Computed values

| Crystal | Space group | Method | Electronic density of states near the Fermi level (within about 0.4 eV) [states/eV per atom] |
|---|---|---|---|
| WMo5N3 | P3m1, #156 | HSE | 0.412 |